Computed values

Formula & Space group & Case & Functional & Result \\
\hline
Ir-Co-Cu-Al compound IrCo$_3$CuAl$_3$ & P4mm & - & PBEsol & calculated band gap E$_g$ 0.0 eV \\
CSe$_2$Ti$_6$ & C2/m & -1.2% equibiaxial strain in (001) & r2SCAN & cell volume per atom 15 A^3/atom \\
rock-salt neptunium monotelluride & - & - & PBEsol & magnetic moment 2.2 Bohr magnetons per atom \\
W-Mo compound W$_5$Mo$_4$ & I4/mmm & uniaxial strain ∥ [110]: +4.5% & r2SCAN & cell volume per atom 16 A^3/atom \\